Compound; Symmetry; Functional; Result
KCaRu2O8; P-3m1; r²SCAN; volume 18.7 Å³/atom
Tl2HgI8; C2/m; r²SCAN+rVV10; "mean Bader charge (Tl) 0.77 e; mean Bader charge (Hg) 0.53 e; mean Bader charge (I) -0.26 e"